formula; space group; theory; Hill-averaged shear modulus GH [GPa]; aggregate Young's modulus Y (VRH) [GPa]; polycrystalline Poisson's ratio ν (Hill average); polycrystalline P-wave velocity [km s⁻¹]; polycrystalline transverse sound velocity [km s⁻¹]; elastic Debye temperature θD [K]
BiGeSc4Te2; No. 10; PET-MAD-S 1.6 (machine-learned potential); 39.08; 96.39; 0.233; 4.348; 2.565; 289.2